Calculations on an O atom (bonded to 1 In, 1 Ga and 2 Zn; 3.27 Å from the defect) at an O vacancy (charge +2; the missing O was bonded to 2 In and 1 Ga; nearest metals In at 2.5 Å, Ga at 3.0 Å, In at 3.0 Å, Zn at 3.1 Å and In at 3.3 Å) in amorphous InGaZnO4 of low density (5.53 g/cm³) with HSE06 on r2SCAN geometries (remark: such values missed their lab check; a learned potential made the glass) yield a NQCC C_Q for ¹⁷O of 2.71 MHz. Calculations on an O atom (bonded to 3 Ga; 2.88 Å from the defect) at an O vacancy holding one H (charge +1; as H on metal; the missing O was bonded to 3 Ga; nearest metals Ga at 1.7 Å, Ga at 1.9 Å, Ga at 2.1 Å, Ga at 3.3 Å and Ga at 3.4 Å) in a-Ga₂O₃ with LAK on r2SCAN geometries (remark: such values missed their lab check; a learned potential made the glass) yield a NQCC C_Q for ¹⁷O of 4.50 MHz.